Calculated properties

RPBE predicts that a Ta monomer on bare NiAl(110) (prior to any reaction with the substrate) (remark: the same calculation in r2SCAN+rVV10 missed its lab check) has a binding energy against the free atom (positive if bound) of 4.54 eV. GGA-PBEsol predicts that a single Pt adatom on bare rutile TiO2(110) (prior to any reaction with the substrate) (remark: the same calculation in r2SCAN+rVV10 missed its lab check; the program warned about an electronic state; depends on the slab's thickness) has a binding energy against the free atom (positive if bound) of 2.71 eV. RPBE predicts that a lone Sb ad-atom on Pt(111) (prior to any reaction with the substrate) (remark: the same calculation in r2SCAN+rVV10 missed its lab check) has a binding energy against the free atom (positive if bound) of 4.19 eV. RPBE gives a single Ti adatom on Mo(110), with half a layer of O in threefold hollows (2×1) (including any reaction with the surface) (remark: the same calculation in r2SCAN+rVV10 missed its lab check; it reacts with the surface, and a lower structure may well be missing) a binding energy against the free atom (positive if bound) of 5.01 eV. r2SCAN+rVV10 gives Re₁ on CH3-passivated Si(111) (one CH3 per top Si atom) (prior to any reaction with the substrate) (remark: this method missed its lab check; rests on an intact structure that is metastable against reacting with the surface) a binding energy against the free atom (positive if bound) of 0.16 eV.